Within r²SCAN, amorphous BN (sp²-bonded) containing one interstitial Rh atom (-1 charge state, Fermi level at the middle of the gap, averaged over supercells using the most stable site in each) (remark: not checked against measurements; the glass is a bond-switching model; the glass settled further in some cells) is found to have a heat of solution relative to bulk Rh of 1.38 eV and a solution energy relative to a free rhodium atom of -4.02 eV.

Within LAK on r²SCAN geometries, a Ga atom (bonded to 6 O; 3.16 Å from the defect) at interstitial H (charge -1; as H on metal; nearest metals Ga at 1.5 Å, In at 2.2 Å, Ga at 2.7 Å, Ga at 3.1 Å and Ga at 3.2 Å) in amorphous In-Ga oxide (In:Ga = 1:5) (remark: such values missed their lab check; a learned potential made the glass; usually not the lowest form at this charge) is found to have a ⁷¹Ga quadrupole coupling constant (C_Q) of -14.5 MHz.

a shorted metal-ferroelectric-metal structure of Pca2_1 Hf0.5Zr0.5O2(001) with O-terminated IrO2(100) as top and bottom electrodes (8 cation planes thick, ordered alloy, rutile IrO2 strained to fit the film, abrupt single-domain model, polarization counted from cubic fluorite, with 1 O added for each outermost cation at its top interface, at the bottom electrode) was studied in TASK on r²SCAN+rVV10 geometries (remark: the same calculation in r2SCAN+rVV10 missed its lab check; carriers spilled into the film in r2SCAN+rVV10, so barriers and fields reflect a pinned band edge, not the interface; includes any change in the interface's bonding), where its change in electron Schottky barrier height on polarization reversal (P away from minus toward the electrode) equals 2.07 eV.

Within HSE06 on r²SCAN geometries, a Ga atom (bonded to 4 O; 3.54 Å from the defect) at interstitial H (charge -1; as H on metal; nearest metals In at 1.8 Å, Zn at 2.1 Å, Ga at 2.7 Å, Zn at 3.1 Å and Ga at 3.5 Å) in amorphous indium gallium zinc oxide with an atomic ratio of In:Ga:Zn = 3:2:1 (remark: such values missed their lab check; a learned potential made the glass; usually not the lowest form at this charge) is found to have a ⁷¹Ga quadrupole coupling constant (C_Q) of 20.6 MHz.

Within r²SCAN+rVV10 with HSE06 band edges, a Br-for-Sb substitution in tetragonal ordered AlSb0.5As0.5 [P-4m2, no. 115] (ordered alloy) (remark: a further charge may be stable) is found to have an upper limit of the stable charge-state range of 2 e and a lower limit of the stable charge states of 0.00 e.

An In atom (bonded to 6 O at 2.13 to 2.38 Å) in amorphous In2O3 (pristine, quenched model 5) was studied in LAK on r²SCAN geometries (remark: such values missed their lab check, which had only other elements; a learned potential made the glass), where its C_Q(¹¹⁵In) equals 164 MHz.

Within optB88-vdW//rev-vdW-DF2, the reaction O3* → O2* + O* on Ir(111) precovered with 1.9 hfac per nm² (1.61 nm² cell, hfac: hexafluoroacetylacetonate) (remark: not checked against measurements; the layer rearranges into a higher form than its reference, and a lower one may exist; an adsorbed state may be short-lived; it may split as it lands) is found to have a reaction energy for separately adsorbed reactants and products of -2.04 eV.

the aqueous cleavage of the Si-Cl bond of SiH3-Cl by HF2⁻ (3 further explicit waters, etchant at 1 mol/L, associative path) was studied in r²SCAN-D4/SMD//B3LYP-D4 (remark: this method missed its lab check; no saddle was found, so a constrained structure stands in for it), where its G(TS2) − G(separated reactants) for the Si–Cl bond-breaking step at 25 °C equals -17.8 kJ/mol.

HF-mediated Ge–O cleavage of GeF3-OSiH3 in water (cluster model for the oxide of SiGe) (associative pathway, 3 additional explicit waters, etchant concentration 1 mol/L) was studied in r²SCAN-D4/SMD//B3LYP-D4 (remark: this method missed its lab check), where its G(first intermediate, adduct) − G(separated reactants) at 25 °C equals -35.8 kJ/mol and its ΔG(separated reactants → TS2) for Ge–O bond formation with transfer of H at 25 °C equals -26.4 kJ/mol.

Within harmonic transition-state theory on RPBE//rev-vdW-DF2, the reaction Al(C2H5)2I* → Al(C2H5)2* + I* on Al-terminated γ-TiAl(110) (remark: no saddle was found on the path; a reactant or product has no intact minimum; further bonds break past the saddle) is found to have a log10 of the reactive sticking probability at 300 °C of -2.4.

Within r²SCAN on HSE06 geometries, an interstitial Ni atom in alpha-Al2O3 [R-3c, no. 167] (charge -1, spin 1/2, about C1 symmetry, nucleus: Ni with 3 O at 1.97 to 2.22 Å and 4 Al at 2.18 to 2.28 Å, part of the defect and with the most spin) (remark: transition-metal guests' couplings missed their lab check; this charge is never the stable one) is found to have a dipolar hyperfine parameter T for ⁶¹Ni (A_∥ = A_iso + 2T) of -16.3 MHz.

Within PBE0-D3(BJ)//ωB97X-D3(BJ), the post-reaction complex of the gas-phase protolysis AlHCl2 + H2 → AlH2Cl + HCl (S = 0) (remark: not checked against measurements) is found to have a H(298 K) − ΣH(free reactants, 298 K) of 112.0 kJ/mol.

A complex of a Sc-for-Zr substitution and an O-site vacancy in m-ZrO2 (charge +1, on the O site with 3 Zr at 2.05 to 2.16 Å, atom: Zr with 6 O at 2.03 to 2.16 Å, 2.3 Å from the defect) was studied in r²SCAN ΔSCF (remark: such values missed their lab check, which had only other elements), where its binding-energy shift of the Zr 3d photoemission peak from its position in the defect-free material equals 0.33 eV, its Zr 3d BE shift due to initial-state effects, relative to the perfect lattice equals 0.30 eV and its final-state contribution to the Zr 3d core-level shift relative to the perfect crystal equals 0.03 eV.

Within HSE06 + one-dimensional multiphonon theory, a Co-for-Ti substitution in rutile TiO2 (spin-polarized, total moment 1 μB at charge state 0 and 2 μB at charge state -1, not the lowest-energy structure but a metastable one at charge state -1) (remark: the same atoms are lower as another defect; a lower electronic state was found; depends on the cell's size; from an extrapolated curve; such values missed their lab check badly, and real capture can be far faster) is found to have a direct nonradiative multiphonon electron capture cross section at T = 300 K, initial charge state 0 of 1.7e-21 cm², a direct nonradiative multiphonon electron capture cross section at T = 150 K, initial charge state 0 of 2.6e-22 cm², a direct nonradiative multiphonon electron capture cross section at T = 450 K, initial charge state 0 of 1.1e-20 cm², a C_n (300 K, direct multiphonon capture, defect charge q = 0 before capture) of 2.1e-14 cm³/s and a thermal activation energy of σ_n near 300 K, electron capture at q = 0 of 0.10 eV.

Dissolved Ta in Pd2Si [P-62m] (rich limits set by the pure elements or spontaneous vacancies, ignoring other compounds) was studied in RPBE on r²SCAN geometries (remark: not checked against measurements), where its equilibrium interstitial diffusion activation energy Q in the Pd-rich limit, measured from its lowest-energy site equals 3.75 eV and its equilibrium interstitial diffusion activation energy Q in the Si-rich limit, measured from its lowest-energy site equals 3.32 eV.

Vacancy-mediated Ge diffusion in cubic AlIr [Pm-3m, no. 221] (substitutional on the Ir site, paired with V_Ir) was studied in r²SCAN (remark: not checked against measurements; the ideal crystal is unstable in this method), where its vacancy–solute binding energy, positive for attraction equals 0.07 eV.

A complex of a Mg-for-Si substitution and an interstitial F atom in 4H-SiC [P63mc, no. 186] (4H polytype, charge 0, Cs symmetry, local vibrational mode: the 3rd highest of 6, in a phonon gap) was studied in HSE06 at r²SCAN's lattice (remark: its lab check passed, but had no case like this), where its harmonic vibrational wavenumber equals 713 cm⁻¹.

Within HSE06//r²SCAN+rVV10, a-Si2N2O with NH2, OH and NH at 1.7, 3.4 and 3.4 per nm² respectively, after adsorption of 6.8 HF per nm² (A = 1.18 nm² per surface cell) (remark: a rebuilt layer, which a real surface needn't reach; one patch of a glass that a learned potential made; the starting surface has a lower form) is found to have a valence band maximum of the slab's upper half relative to vacuum of -6.72 eV and a CBM of the slab's upper half vs. vacuum of -1.03 eV.

Within ωB97X-D3(BJ), the reactant complex of the gas-phase ligand exchange ScBr3 + SiF4 → ScBr2F + SiBrF3 (singlet) is found to have a S − S(separated reactants) at 298 K and 1 bar of -137.8 J/(mol K) and a Hirshfeld charge of the first reactant fragment of -0.19 e.

gaseous Ta(tBu)Cl4 (name: (tert-butyl)tetrachlorotantalum) was studied in G0W0@ωB97X-D3(BJ)//ωB97X-D3(BJ) (remark: not checked against measurements), where its BE of occupied level 13 (levels counted from the highest, degeneracies grouped) equals 16.3 eV, its BE of occupied level 14 (levels counted from the highest, degeneracies grouped) equals 18.6 eV, its BE of occupied level 15 (levels counted from the highest, degeneracies grouped) equals 22.8 eV, its BE of occupied level 16 (levels counted from the highest, degeneracies grouped) equals 24.5 eV, its BE of occupied level 17 (levels counted from the highest, degeneracies grouped) equals 25.5 eV and its BE of occupied level 18 (levels counted from the highest, degeneracies grouped) equals 25.7 eV.

the reaction Rh(CH2CHCH2)* → Rh* + CH2CHCH2* on Al/Rh-terminated RhAl(110) precovered with 3.0 Cl per nm² (lateral cell area: 1.01 nm²) was studied in harmonic transition-state theory on rev-vdW-DF2 (remark: this method missed its lab check on clean surfaces' barriers; the layer rearranges into a higher form than its reference, and a lower one may exist; DFT didn't follow the whole path), where its 200 °C forward rate constant, log10(k/s⁻¹) equals 2.5, its 300 °C forward rate constant, log10(k/s⁻¹) equals 4.3 and its 400 °C forward rate constant, log10(k/s⁻¹) equals 5.6.

A Ga atom (bonded to 4 O; 3.25 Å from the defect) at an O vacancy (charge +2; the missing O was bonded to 2 Ga and 1 Zn; nearest metals Zn at 2.2 Å, Ga at 2.7 Å, Ga at 3.3 Å, Ga at 3.5 Å and Zn at 3.5 Å) in amorphous ternary oxide containing gallium and zinc in a mole ratio of 2 to 1 was studied in HSE06 on r²SCAN geometries (remark: such values missed their lab check; a learned potential made the glass), where its ⁷¹Ga quadrupole coupling constant (C_Q) equals 18.8 MHz.

Within PBEsol, the band of the Si-O stretch of OH bonded to Si (mixed with the motion of the slab's own bonds; one mode per cell) at the reacting site before the step O-MoCl4* + H2S → O-MoCl3(SH)* + HCl (earlier: MoCl5 binds at O-H and loses Cl as HCl) on (101)-oriented alpha-cristobalite SiO2 with 4.9 Q3 Si-OH surface sites per nm² (A_cell = 1.6 nm²) is found to have a mean internuclear distance r of the bonds taking part in the stretch of 1.640 angstrom.

Within HSE06, a Ti-for-Hf substitution in polar orthorhombic HfO2 [Pca21, no. 29] (charge +1, spin 1/2, about C1 symmetry, nucleus: O with 1 Ti at 1.89 Å and 2 Hf at 2.22 to 2.52 Å, 2.29 Å from the atom with the most spin) (remark: a lower, rearranged state exists; the electron may be partly the host's own) is found to have an atomic p spin population ρ_p (PAW sphere) of 0.322 electrons.

Within LAK on r²SCAN geometries, lanthanum-doped c-SrTiO3 (Pm-3m) (La on 6.25% of Sr sites, 1.0×10²¹ La atoms per cm³) (regularly spaced neutral dopants, constrained to the pristine r2SCAN cell, no SO coupling) (remark: not checked against measurements; forms that distort the whole host were lower) is found to have a free electrons per dopant of 1.

Within r²SCAN, a Ga atom (bonded to 5 O; 3.80 Å from the defect) at an O vacancy holding one H (charge +1; as H on metal; the missing O was bonded to 1 In, 1 Ga and 1 Zn; nearest metals In at 1.7 Å, Zn at 2.1 Å, Ga at 2.4 Å, In at 3.2 Å and In at 3.4 Å) in amorphous In-Ga-Zn oxide (In:Ga:Zn = 2:3:1) (remark: not checked against measurements; a learned potential made the glass; includes a lasting rearrangement of the glass; without the cell's charged background, about 0.2 eV higher per unit of positive charge; with the core hole its sign may differ) is found to have a Ga 1s binding energy shift in the initial-state approximation, relative to the Ga mean in the pristine film of 0.20 eV and an initial-state Ga 1s core-level binding energy shift relative to the same atom in the defect-free structure of -0.21 eV.

A complex of a Zr-for-Al substitution and a native N interstitial in wurtzite AlN (charge -2, Cs symmetry, local vibrational mode: the 2nd highest of 3, mostly of atoms other than the defect's N) was studied in PBEsol at r²SCAN's lattice, where its vibrational wavenumber in the harmonic approximation using a cell with 72 sites and a single k point equals 992 cm⁻¹.

Within HSE06, C on O's site next to Sc on Hf's site in HfZrO4 [Pc] (an ordered alloy, in its lowest form at each charge) (remark: the spin is unsure; its two charges lie on unlike sites or axes; not checked against measurements) is found to have a defect level E(+1/-1) − E_v, hydrostatic strain with ΔV/V₀ = -1.5% of 3.297 eV, a defect level E(+1/-1) − E_v, hydrostatic strain with ΔV/V₀ = +1.5% of 3.227 eV, a Fermi level above E_V at which the stable charge state changes between +1 and -1, with -2% biaxial strain in the (001) plane of 3.267 eV, a Fermi level above E_V at which the stable charge state changes between +1 and -1, with +2% biaxial strain in the (001) plane of 3.243 eV, an ε(+1/-1) − E_VBM under [100] uniaxial stress at -1% strain of 3.229 eV and an ε(+1/-1) − E_VBM under [100] uniaxial stress at +1% strain of 3.286 eV.

Within r²SCAN, Re migration by the interstitial mechanism in HfC [Fm-3m] (remark: not checked against measurements) is found to have a migration barrier in all three dimensions of 0.56 eV and a formation energy of the highest transition state for Re migration, referenced to bulk Re of 10.60 eV.

The O atom (of those within 4 Å) whose 1s level changes most at an O vacancy (charge +2) in amorphous ternary oxide containing indium and gallium in a mole ratio of 1 to 1 was studied in r²SCAN (remark: such values missed their lab check; a learned potential made the glass; some sites aren't minima in HSE06; some sites include a lasting rearrangement of the glass), where its size of the quadrupole coupling C_Q of ¹⁷O, mean over the 3 sites where it's bonded to 3 In equals 4.78 MHz, its average absolute ¹⁷O quadrupole coupling constant C_Q for the 9 sites where O is bonded to 3 In and 1 Ga equals 2.70 MHz, its size of the quadrupole coupling C_Q of ¹⁷O, mean over the 3 sites where it's bonded to 4 In equals 2.21 MHz and its average absolute ¹⁷O quadrupole coupling constant C_Q for the 9 sites where O is bonded to 1 In and 2 Ga equals 4.53 MHz.

the reaction Pt(CH3)3(Cp)* → Pt(CH3)2(Cp)* + CH3* on Si-terminated PtSi(011) (axes b < a < c) precovered with 2.5 H per nm² (lateral cell area: 1.58 nm²) was studied in harmonic transition-state theory on RPBE//rev-vdW-DF2 (remark: any barrier to entering the layer is left out; only an estimate, as no saddle converged; may be too fast, as any rise to the separated fragments isn't counted), where its log10(reaction probability per collision from the gas) at 300 °C, site blocking by the layer ignored equals -12.2.

Within r²SCAN+rVV10, the reaction GaCl3(g) → GaCl2* + Cl* (dissociative adsorption; GaCl2 goes to the In atom and Cl to the N atom) at two bonded surface atoms (bare In and bare N) on clean InN(11-20) (1.40 nm² cell) (remark: not checked against measurements) is found to have a reactant adsorption energy (negative if bound) of -3.64 eV.